First-principles data

monoclinic Cd₂O₈Ti₃ (C2/m) by DFT-r2SCAN -> energy of formation -2.7 eV per atom